Calculated properties

Crystal & Symmetry & Case & Functional & Remark & Result \\
\hline
monoclinic Cu₂CdPbS₂Se₂ & C2 & +2.4% shear, axes [010] and [100] & SG4 & - & density of states within about 0.2 eV of the Fermi energy 0.241 states/eV per atom; strain energy 1.048 meV/atom; τ 0.605 GPa \\
orthorhombic TaSi & Immm & - & DFT-HSE06 & - & density of states within about 0.2 eV of the Fermi energy 0.135 states/eV per atom \\
cubic MnV₄W & F4̄3m & - & LAK & - & density of states within about 0.2 eV of the Fermi energy 0.682 states/eV per atom; near-E_F spin polarization 69.06 %; largest single-site spin moment (m_max) 3.557 μ_B \\
cubic ScZrRh₂ & Fm3̄m & - & TM & - & density of states within about 0.2 eV of the Fermi energy 0.808 states/eV per atom; average band velocity magnitude at E_F 4.136 10⁵ m/s \\
InGa & Cmcm & - & DFT-HSE06 & - & density of states within about 0.2 eV of the Fermi energy 0.365 states/eV per atom; average band velocity magnitude at E_F 12.89 10⁵ m/s \\
rhombohedral CaLa₂CrO₆ & R3̄ & - & r2SCAN+rVV10 & doubtful: the run may have ended in a false, metastable or unconverged electronic or spin state & density of states within about 0.2 eV of the Fermi energy 0.529 states/eV per atom; near-E_F spin polarization 100 % \\
trigonal Pt₃CuAl₂ & P3m1 & +3.6% biaxial strain in (0001), no Poisson relaxation & LDA (VWN) & - & density of states within about 0.2 eV of the Fermi energy 0.515 states/eV per atom \\
tetragonal AgPd & I4₁/amd & - & WC & - & density of states within about 0.2 eV of the Fermi energy 0.345 states/eV per atom \\